Calculated properties

Crystal, Space group, Case, Theory, Remark, Result
monoclinic La2Si2O7, C2/m, -, DFT-r2SCAN, doubtful, harmonic average of the effective mass of holes over crystal directions 2.314 m0
Ga2AlP3, C222, -, DFT-HSE06, -, harmonic average of the effective mass of holes over crystal directions 0.269 m0
rhombohedral Ba3La4O9, R3, -, DFT-r2SCAN, doubtful, harmonic average of the effective mass of holes over crystal directions 2.256 m0
orthorhombic Sn2ZnO3, Pmmn, -, optB86b-vdW, -, harmonic average of the effective mass of holes over crystal directions 0.587 m0
monoclinic ordered Au2Zn0.5Hg0.5GeS4, Pm, -, DFT-PBEsol, doubtful, harmonic average of the effective mass of holes over crystal directions 0.681 m0
monoclinic ordered Cd2Zr0.25Ti0.75O4, P2, -, DFT-r2SCAN, -, harmonic average of the effective mass of holes over crystal directions 1.500 m0; median photon energy of the optical transitions 6.691 eV; Cd2TiO4–Cd2ZrO4 mixing energy (P4322 endmembers as reference) 3.581 meV atom⁻¹
orthorhombic Al2SiO5, Cmcm, -, DFT-HSE06, -, harmonic average of the effective mass of holes over crystal directions 1.953 m0
monoclinic KZrSe2F, P21/m, -, DFT-r2SCAN, doubtful, harmonic average of the effective mass of holes over crystal directions 0.436 m0
orthorhombic Sr2La2O5, Cmce, -, DFT-PBEsol, doubtful, harmonic average of the effective mass of holes over crystal directions 1.484 m0
In6TeSeF14, Cm, -, r²SCAN+D3(BJ), doubtful, harmonic average of the effective mass of holes over crystal directions 3.077 m0
triclinic HgAl2Te2Se2, P1, -, DFT (LDA), doubtful, harmonic average of the effective mass of holes over crystal directions 0.790 m0
CdI2, R-3m, "sheet, 3 layers", DFT (LDA), -, harmonic average of the effective mass of holes over crystal directions 0.833 m0
orthorhombic Ca2Zn2SO3, Pmm2, -, optB88-vdW+U, -, harmonic average of the effective mass of holes over crystal directions 0.538 m0
orthorhombic Cs2Te3, Immm, -, TASK, -, harmonic average of the effective mass of holes over crystal directions 1.542 m0
orthorhombic Ca2MgAsSb, Cmc21, -, AK13, -, harmonic average of the effective mass of holes over crystal directions 0.808 m0
monoclinic SnSe, P21/m, "ultrathin sheet, 4L", rVV10, "doubtful: the cells may differ in a second way, such as a distortion that only some of them made, so their differences needn't come from the stated change", harmonic average of the effective mass of holes over crystal directions 0.170 m0
orthorhombic LaAt3, Cmcm, "ultrathin sheet, 1-layer-thick film", DFT (LDA), -, harmonic average of the effective mass of holes over crystal directions 0.372 m0
monoclinic ordered W0.25Mo0.75SeTe, Cm, -, rVV10, -, harmonic average of the effective mass of holes over crystal directions 1.101 m0
Sc8Se6Te5S, Pm, -, r²SCAN+D3(BJ), -, harmonic average of the effective mass of holes over crystal directions 0.398 m0; Sc4Se3Te3–Sc4Se3S3 mixing energy (R-3m endmembers as reference) 5.305 meV atom⁻¹
orthorhombic SrAlGaS4, I222, -, DFT (LDA), -, harmonic average of the effective mass of holes over crystal directions 0.826 m0; Voigt–Reuss–Hill shear modulus 27.68 GPa; Hill-averaged Young's modulus 68.94 GPa; frequency of the highest optical mode at Γ in the computed cell 475.6 1/cm; VRH Poisson's ratio 0.245; polycrystalline P-wave velocity 4.933 km s⁻¹
rhombohedral Ca3MgO8, R-3, -, DFT-r2SCAN, -, harmonic average of the effective mass of holes over crystal directions 1.941 m0; MgO2–CaO2 mixing energy (Pa-3 endmembers as reference) 22.85 meV atom⁻¹
tetragonal CdIn2GeN4, I-42m, -, HSEsol, -, harmonic average of the effective mass of holes over crystal directions 0.309 m0
monoclinic MgPbBr4, P2/m, "ultrathin sheet, 2L", rVV10, -, harmonic average of the effective mass of holes over crystal directions 0.872 m0
AgHg2AlSe4, I-42m, -, DFT-r2SCAN, -, harmonic average of the effective mass of holes over crystal directions 0.221 m0